- 2H-aluminum nitride, point defect Si_N, charge 0, spin 1/2, about C1 symmetry, nucleus: Al with 3 N at 1.86 to 1.89 Å and 1 Si at 2.27 Å, 2.27 Å from the atom with the most spin: PBEsol on HSE06 geometries quadrupole coupling eQVzz/h of ²⁷Al 5.39 MHz, net spin on the atom (in its Voronoi cell) 0.109 electrons
- α-Al2O3 (space group R-3c), interstitial C, charge +1, spin 1/2, about C1 symmetry, nucleus: Al with 5 O at 1.80 to 2.06 Å and 1 C at 1.86 Å, 1.86 Å from the atom with the most spin: PBEsol on HSE06 geometries (remark: this charge is never the stable one) quadrupole coupling eQVzz/h of ²⁷Al -18.8 MHz, net spin on the atom (in its Voronoi cell) 0.011 electrons